DFT results

Compound & Symmetry & Method & DOS effective mass md* of the conduction band [m_0] & Effective density of states at the conduction band edge at 300 K [per cm³] & Energy separation between the two lowest conduction bands [eV] & Hole effective mass mp* [m_0] & Valence-band density-of-states effective mass [m_0] & Effective valence band density of states (300 K) [per cm³] \\
\hline
Sr3Ge2B6O16 & P-1, No. 2 & DFT-r2SCAN & 0.62 & 1.2e+19 & 1.05 & 9.6 & 11 & 9.1e+20 \\
Mg3B7O13F boracite & - & DFT-r2SCAN & 0.74 & 1.6e+19 & 0.88 & 4.8 & 7.6 & 5.3e+20 \\
RaCaCl4 & P2/c, No. 13 & r²SCAN+rVV10 & 0.41 & 6.7e+18 & 0.47 & 6.3 & 9.9 & 7.8e+20 \\
cesium lithium yttrium bromide (Cs2LiYBr6) & R-3m, No. 166 & r²SCAN+rVV10 & 2.0 & 7.3e+19 & 0.03 & 2.7 & 2.3 & 8.8e+19 \\